formula & space group & functional & TASK-calculated energy separation between the lowest direct gap and the fundamental gap [eV] \\
\hline
rubidium metaphosphate & P2_1/c, No. 14 & TASK & 0.00 \\